| formula | symmetry | system | method | remark | result |
|---|---|---|---|---|---|
| Ru$_4$Cu$_3$Al$_3$ | Cm | - | r2SCAN | - | density of states within about 0.2 eV of the Fermi level 0.859 states/eV per atom |
| BaTiTe$_3$ | P3m1 | - | GW (G₀W₀@PBE) | - | theoretical band gap 0.68 eV |
| SrMnP$_2$ | I4/mmm | at 1.5 GPa | PBEsol | - | net magnetic moment 0.00 μB/atom |
| WRu$_8$ | I4/mmm | - | PBEsol | - | elastic constant C33 498.7 GPa; elastic constant C44 243.4 GPa; Poisson's ratio (Hill average) 0.273; longitudinal speed of sound in a polycrystal 6.578 km/s; transverse speed of sound in a polycrystal 3.675 km/s; elastic Debye temperature 509.8 K |
| BeAs$_2$ | C2/c | - | MACE-MPA-0 (machine-learned potential) | - | volume 19.5 Å³/atom |
| Ti$_2$SnPtS$_8$ | P2/m | ε$_{biax}$ = +1% in the (001) plane, all other strains zero | HSE06+D3(BJ) | - | theoretical band gap 0.50 eV |
| Na$_2$PbBr$_4$ | C2/m | - | PBEsol | - | mean electron effective mass 0.52 m_e |
| Ca$_2$ScAg$_4$Ge$_3$ | P$\bar{4}$m2 | - | HSE06 | without LO-TO splitting | highest zone-center phonon frequency 215 cm-1 |
| CaBiF$_6$ | C2/m | - | MS-PBEl | - | theoretical band gap 0.00 eV |
| Li7TaO6 | R3 | +1.5% shear strain between [11-20] and [1-100] | PBEsol | - | theoretical band gap 4.43 eV |
| AuBiO$_2$ | C2/m | - | r2SCAN | - | mean electron effective mass 0.29 m_e |
| hexagonal Na₂AgCuTe₂ | P-6m2 | - | PBEsol | - | bulk modulus 33 GPa |
| Cr$_3$GaTiSe$_8$ | R3m | two-up, one-down spin sequence | HSE06 | - | net magnetic moment 0.23 μB/atom |
| Cs$_2$Li$_2$RhO$_4$ | Immm | under biaxial strain of +3% in the (001) plane | HSE06 | - | largest spin moment on one atom 0.616 μB |
| MgSc$_5$Ni$_3$Au$_3$ | Imm2 | at the lattice parameters of MgSc$_5$Cu$_3$Ni$_3$ | r2SCAN | - | mean distance to the nearest neighbour 2.704 Å; mean distance from the Au site to its 14 nearest neighbours 2.933 Å |
| C$_{24}$H$_{15}$F$_6$O$_8$NS$_8$ | P$\bar{1}$ | - | HSE06+D3 | - | theoretical smallest direct gap 0.798 eV |
| ZnN$_6$ | C2 | ε$_{biax}$ = -3% in the (001) plane, all other strains zero | DD-r2SCANH | - | theoretical band gap 6.55 eV |
| NaYZn$_2$Ga$_2$ | P$\bar{3}$m1 | - | optB88-vdW | - | density of states within about 0.2 eV of the Fermi level 0.287 states/eV per atom |
| SrMgAl$_4$ | P6/mmm | - | r2SCAN | doubtful: two programs disagree under PBEsol | mean distance from the Al site to its first shell of neighbours 2.791 Å |
| Ga$_2$B$_3$As$_3$Sb$_2$ | Imm2 | - | r2SCAN | - | formation energy 0.12 eV/atom |
| BaPbZn$_2$O$_2$S$_2$ | P3m1 | - | r2SCAN+rVV10 | doubtful | hole mass (harmonic mean over directions) 1.281 m_e |
| MgHgZnTe3 | Imm2 | +5.4% shear strain between [010] and [001] | r2SCAN | - | mean electron effective mass 0.10 m_e |
| HfGeO$_4$ | Pc | at the lattice parameters of HfZrO$_4$ | PBEsol | - | mean electron effective mass 0.45 m_e |
| ordered Si$_{0.75}$Ge$_{0.25}$S$_2$ | I$\bar{4}$2m | - | SevenNet-l3i5 (machine-learned potential) | doubtful: it includes the strain energy of another functional's geometry | formation energy -0.49 eV/atom |